| compound | system | method | remark | relaxed depth of the F that stays (below the host's highest atom, negative above it) [Å] | number of the slab's bonds left broken (between the atoms that remain, after relaxing) | number of new bonds in the slab (between the atoms that remain, after relaxing) |
|---|---|---|---|---|---|---|
| fluorinated m-HfO2(-111) slab with F coverage of 18.3 nm⁻² | one impact of a neutral 25 eV F atom, incident along the normal, on a line that passes 1.14 Å from F 1.0 Å above the top and 1.30 Å from Hf 0.5 Å below the top, slab at 0 K | r2SCAN molecular dynamics | not checked against measurements; one trajectory, not a mean | 1.8 | 4 | 2 |